Calculated properties

HSE06 predicts that U₃MnK₂O₁₁ [R3̄c, No. 167] has a clamped-ion dielectric permittivity ε(∞) of 4.28, a n of 2.07, a birefringence of 0.160, a R (below Eg) of 0.121 and an electronic part of the polarisability (αel) of 31.1 Å³ per formula unit.
HSE06 predicts that RuCo₂Ba₃O₉ [Cm, No. 8] has a clamped-ion dielectric permittivity ε(∞) of 5.53, a n of 2.35, a birefringence of 0.339, a R (below Eg) of 0.163 and an electronic part of the polarisability (αel) of 28.5 Å³ per formula unit.
HSE06 gives AgRh2F12 [P-1] a clamped-ion dielectric permittivity ε(∞) of 3.39, a n of 1.84, a birefringence of 0.135, a R (below Eg) of 0.088 and an electronic part of the polarisability (αel) of 20.8 Å³ per formula unit.
HSE06 predicts that RbFe2Se3 [Cmcm] has a clamped-ion dielectric permittivity ε(∞) of 6.24, a n of 2.50, a birefringence of 0.582, a R (below Eg) of 0.183 and an electronic part of the polarisability (αel) of 23.6 Å³ per formula unit.
HSE06 gives MoInOF₂ [P4/mmm, No. 123] a clamped-ion dielectric permittivity ε(∞) of 5.48, a n of 2.34, a birefringence of 0.491, a R (below Eg) of 0.161 and an electronic part of the polarisability (αel) of 10.7 Å³ per formula unit.
r2SCAN and r2SCAN+rVV10 gives In2Te2S [Imm2] a clamped-ion dielectric permittivity ε(∞) of 7.79, an ε_ion of 4.68, a n of 2.79, a birefringence of 0.215, a R (below Eg) of 0.223 and an electronic part of the polarisability (αel) of 27.1 Å³ per formula unit.
HSE06 predicts that TaK₇As₄ [Pmn2₁, No. 31] has a clamped-ion dielectric permittivity ε(∞) of 5.17, a n of 2.27, a birefringence of 0.033, a R (below Eg) of 0.151 and an electronic part of the polarisability (αel) of 52.6 Å³ per formula unit.
HSE06 gives InScSe₂ [R3̄m, No. 166] a clamped-ion dielectric permittivity ε(∞) of 9.87, a n of 3.14, a birefringence of 0.300, a R (below Eg) of 0.267 and an electronic part of the polarisability (αel) of 17.8 Å³ per formula unit.
r2SCAN and r2SCAN+rVV10 gives ScSiTe₃ [P3̄1m, No. 162] a clamped-ion dielectric permittivity ε(∞) of 9.35, an ε_ion of 3.37, a n of 3.06, a birefringence of 0.684, a R (below Eg) of 0.257 and an electronic part of the polarisability (αel) of 26.9 Å³ per formula unit.
r2SCAN predicts that Li2BeCl4 [Pnma] has a clamped-ion dielectric permittivity ε(∞) of 2.73, an ε_ion of 4.87, a n of 1.65, a birefringence of 0.020, a R (below Eg) of 0.061 and an electronic part of the polarisability (αel) of 11.5 Å³ per formula unit.
HSE06 gives NaCl-type manganese monotelluride a clamped-ion dielectric permittivity ε(∞) of 10.4, a n of 3.22, a birefringence of 0.000, a R (below Eg) of 0.277 and an electronic part of the polarisability (αel) of 8.79 Å³ per formula unit. In the lab, MnTe (P63/mmc) shows a refractive index of 3.26 (at 589 nm). In the lab, MnTe (hexagonal, P63/mmc) shows an electronic permittivity of 11.5 (single crystal, 300 K, unpolarised light, Kramers-Kronig of IR reflectance).
r2SCAN gives Sr6BiAl(BO3)6 [R-3] a clamped-ion dielectric permittivity ε(∞) of 3.18, an ε_ion of 8.86, a n of 1.78, a birefringence of 0.045, a R (below Eg) of 0.079 and an electronic part of the polarisability (αel) of 39.7 Å³ per formula unit.